Computed values

subsurface P interstitial in Mo(100), P: 1.3 at./nm², strongest-binding site 2.15–4.3 Å deep
functional: r2SCAN+rVV10 on rescaled rev-vdW-DF2 geometries
remark: the same calculation in rev-vdW-DF2 missed its lab check on pure metals
phosphorus absorption energy (gas reference: PH₃ minus 3/2 H₂, negative for exothermic uptake): 3.25 eV
ΔE relative to on-surface P: 6.66 eV

atomic nitrogen occupying a subsurface interstice of aluminum/ruthenium-terminated RuAl(110), N: 1.3 at./nm², strongest-binding site 2.15–4.3 Å deep
functional: BEEF-vdW on rescaled rev-vdW-DF2 geometries
remark: the same calculation in rev-vdW-DF2 missed its lab check on pure metals
nitrogen absorption energy (gas reference: NH₃ minus 3/2 H₂, negative for exothermic uptake): 1.50 eV
ΔE relative to on-surface N: 1.37 eV

atomic oxygen occupying a subsurface interstice of silicon/titanium-terminated Ti₅Si₃(0001), O: 2.1 at./nm², strongest-binding site 2.15–4.3 Å deep
functional: RPBE on rescaled rev-vdW-DF2 geometries
remark: the same calculation in rev-vdW-DF2 missed its lab check on pure metals
energy change on absorbing O from H₂O(g) and releasing H₂(g) (negative if energetically favourable): -2.70 eV
ΔE relative to on-surface O: 0.00 eV

interstitial H impurity in the subsurface of Ru(101̄5) (stepped), H: 1.0 at./nm², strongest-binding site 2.15–4.3 Å deep
functional: BEEF-vdW on rescaled rev-vdW-DF2 geometries
absorption energy of H relative to ½ H₂(g) (negative = exothermic): 0.50 eV